DFT results

r2SCAN+SOC gives BaRu2Ge2(010) surface (Fddd) (13.1 Å slab) (remark: doubtful: it includes the strain energy of another functional's geometry) a surface energy γ of 1.6 J/m2. r2SCAN+rVV10 predicts that the (100) surface of FePdP (P4/nmm) (5.4 Å film) has a density of states within about 0.2 eV of the Fermi energy of 0.538 states/eV per atom, a spin polarization P close to the Fermi level of -14.83 % and a largest atomic spin magnetic moment of 2.577 μ_B. DFT-PBEsol gives Nb_Mo in molybdenum monophosphide (MoP) (P3m1) (sublattice concentration 1/18) a density of states within about 0.4 eV of the Fermi energy of 0.414 states/eV per atom. DFT-PBEsol predicts that V_Te[0] (next to 3 Ga and 3 In) in InGeGaTe3 (P3m1) (24-atom simulation cell, with respect to the elemental phases) (remark: doubtful) has a defect formation energy of 1.4 eV. SOGGA11 predicts that BaSrCuAsO (Pm) has a hole effective mass mh* harmonically averaged over directions of 0.354 m_e and an energy relative to the composition-weighted average of Ba2CuAsO and Sr2CuAsO in their P21/m forms of 6.635 meV per atom. hybrid DFT (HSE06) predicts that Cl substituting for S in Cu2ZnSiS2Se2 (C2) (6.25% Cl) has a calculated HOMO-LUMO energy gap ΔEHL of 0.000 eV. SCAN+rVV10 gives ScSbO4(001) surface (P2_1/c) (13.2 Å slab) an ionization potential (IP) of 7.1 eV. DFT (LDA) predicts that VRu2Zn (P4/mmm) has a density of states within about 0.4 eV of the Fermi energy of 0.685 states/eV per atom. r2SCAN+rVV10 gives Fe substituting for Ge (site 3 of 3) in CaGeO3 wollastonite (P-1) (1 in 6) a net spin magnetic moment per cell of 4 μ_B and a largest atomic spin magnetic moment of 2.984 μ_B. HISS gives the (010) surface of Cu2HgGeS3Se (Cm) (3.9 Å film) an ionization potential (IP) of 6.9 eV. hybrid DFT (HSE06) gives Sn_W in Ba2WO5 (Pnma) (sublattice concentration 1/4) (remark: doubtful: it includes the strain energy of another functional's geometry) a substitutional energy of 8.1 eV. DFT-PBEsol gives Nb5Cr4Al (P4/mmm) (remark: without LO-TO splitting) a highest-frequency Γ mode without LO–TO splitting of 313 1/cm. DFT-PBEsol predicts that Cs4IrO4(010) surface (C2/m) (6.7 Å slab) has a surface energy γ of 0.4 J/m2. MACE-MPA-0 (machine-learned potential) predicts that CoNiAgSb4 (C2/m) has a Debye temperature from elastic wave velocities of 215.6 K. MACE-MPA-0 (machine-learned potential) predicts that Mn3Cr7FeSi5 (R3m) (remark: doubtful: the cell and its end members may not have kept one structure) has an energy relative to the composition-weighted average of Mn3Fe8Si5 and Mn3Cr8Si5 in their Pm-3m forms of -14.62 meV per atom. r2SCAN+rVV10 gives a 2D slab of carbon (C) (P6/mmm) (1 monolayer) a cleavage energy of 0.3 J/m2.